Calculated properties

r²SCAN run on RhSi (rhodium silicide) (#62), interstitial C atom (C_i), alternative low-energy configuration, C coordinated to 1 Si and 3 Rh, 1.50 Å from the closest Si site of the defect-free lattice finished: Bader charge on C = -1.12 e, V_Bader(C) = 9.6 Å^3
r²SCAN run on single C atom inserted into amorphous Ta50N32O18, in one cell, at the highest saddle of the easiest endless path, with nearby atoms Ta 2.02, Ta 2.03, Ta 2.16, Ta 2.20 Å away (remark: a learned potential made the glass) finished: Bader charge on C = -1.62 e, approximate partial molar volume of carbon (per atom) = 8.9 Å^3, maximum host-atom displacement (Ta atom) = 0.50 Å
transition-state theory on rev-vdW-DF2//r²SCAN+rVV10 run on hydrogen-terminated diamond(111), with every top C atom carrying one hydrogen atom, reaction C-H* + ZnEt2 → C-ZnEt* + C2H6 (ligand exchange on a hydrogen-ended surface), surface cell area 0.88 nm² (remark: not checked against measurements) finished: log10 k_ads→TS (k in s⁻¹) at 300 °C = -10.3, log10 k_ads→TS (k in s⁻¹) at 400 °C = -6.9
r²SCAN on HSE06 geometries run on 4H-silicon carbide, As–Sc complex (As_Si–Sc_Si), 4H polytype, charge +1, spin 1/2, on the hexagonal site of Si and the quasi-cubic site of Si, about Cs symmetry, nucleus: Si with 4 C at 1.86 to 1.88 Å, 1.86 Å from the atom with the most spin, mean of 2 alike finished: Voronoi spin population of the atom = -0.002 electrons
HSE06 run on alpha-tellurium dioxide, Ag atom occupying a Te lattice site (Ag_Te) finished: highest thermodynamically stable charge state = 1 e, lower limit of the stable charge states = -3 e
r²SCAN+rVV10 run on cubic (B1) Zn0.67Mg0.33O with 8.33% Na on the cation sublattice and 4.17% compensating vacancies on the O sublattice, unstressed, disorder represented by a single Zn28Mg16Na4O46 quasirandom cell (remark: this method missed its lab check) finished: relative energy (wurtzite phase = 0) = -43.7 meV per formula unit
HSE06 run on alpha-quartz GeO2 (P3121), N on O's site next to N on O's site, in its lowest form at each charge (remark: the pair may not be bound; not checked against measurements) finished: lowest principal value of the elastic dipole tensor for q = -2, EF = E_VBM (positive = expansive) = -1.6 eV, median eigenvalue of Pij for q = -2 and EF = Ev (positive = lattice expansion) = 1.7 eV, P1 in the -2 charge state for EF = Ev (elastic dipole principal values ordered P1 ≥ P2 ≥ P3, positive for dilatation of the crystal) = 2.2 eV
rev-vdW-DF2//r²SCAN+rVV10 run on zinc-blende ZnS(110) surface at a H2S coverage of one per top Zn, with one third of the H2S present as SH + H, reaction S-H* + Si2Cl6 → S-Si(SiCl3)Cl2* + HCl (first ligand exchange; SiCl3 = trichlorosilyl), surface cell area 1.22 nm² (remark: r2SCAN+rVV10 missed its lab check on barriers; the reference surface relaxed to a lower form) finished: energy barrier measured from the adsorbed state = 0.61 eV, transition state energy with respect to the isolated reactants = 0.18 eV, barrier for the back reaction of the adsorbed products = 0.55 eV, energetic span of the reaction path, desorption included (largest rise from any state to a later one) = 0.61 eV
RPBE//rev-vdW-DF2 run on splitting of AlH(CH3)* into AlH* and CH3* on the NiAl(100) surface with aluminum as the outermost layer finished: transition-state energy relative to the adsorbed reactant = 0.88 eV
PBEsol run on polar Pca2₁ Hf0.5Zr0.5O2 with cation-site Gd and anion-site F fractions of 12.5% and 6.25% respectively, unstressed, disorder represented by a single Hf14Zr14Gd4O60F4 quasirandom cell (remark: not checked against measurements) finished: Hill-averaged bulk modulus = 204 GPa, shear modulus (Voigt–Reuss–Hill average) = 97 GPa
r²SCAN+rVV10 run on aminated monoclinic HfO2(001) bearing 3.8 μ-NH2 and 3.8 μ-OH per nm², band of the symmetric N-H stretch of NH2 bonded to two Hf (3 modes per cell) at the reacting site before the step N-H* + HfCl4 → N-HfCl3* + HCl, 1.1 nm² supercell finished: bond length averaged over the stretching bonds = 1.014 Å, k∥ (Cartesian, interatomic, along the bond) = 40.9 eV/Å²
r²SCAN+rVV10 run on β-Si3N4(0001) with 6.0 NH2 and 6.0 NH per nm², etch step (*N)SiF3 + HF(g) + H2O(g) → *NH + H2O(g) + SiF4(g) (HF breaking the last Si-N back bond, with H2O as the proton's relay; once the site has reacted with 2 HF; the site also has a dative bond), 1.50 nm² cell (remark: a proton is already shared or passed in the adsorbed state; the reference surface relaxed to a lower form) finished: zero-point-energy correction to the reactant co-adsorption energy before reaction = 0.20 eV